DFT results

Pb2MgS3 [No. 164] by DFT (PBEsol) => θD from elastic constants 262.6 K